crystal; symmetry; theory; volume-normalized absorption cross section of a small nanosphere in water (400–700 nm) [μm²/μm³]; volume-normalized absorption cross section of a small nanosphere in water (700–1350 nm) [μm²/μm³]
Mg2Pd8Bi intermetallic; Immm; r2SCAN; 21; 4.8
Pd3Ga7 intermetallic; Im-3m; r2SCAN; 12; 3.8
scandium nickel arsenide Sc2NiAs2; P6_3/mmc; r2SCAN; 14; 5.6
Mg6GaSn intermetallic; P4/mmm; r2SCAN; 8.0; 3.4
Zr4Ni3Pt intermetallic; Pmm2; r2SCAN; 14; 5.0
rubidium platinum neptunium oxide Rb2PtNpO6; I4/mmm; r2SCAN; 18; 7.6
Ti4SnGeN2; P-6m2; r2SCAN; 16; 6.2
LaCu2Ga2 intermetallic; P4/nmm; r2SCAN; 24; 5.2
yttrium ruthenium rhodium carbide YRu2RhC; P4/mmm; r2SCAN; 11; 5.6
titanium manganese silicide TiMnSi; P-62m; r2SCAN; 14; 4.4
V2W intermetallic; P-3m1; r2SCAN; 11; 4.9
calcium magnesium nickel boride CaMgNi3B; P6/mmm; r2SCAN; 23; 6.0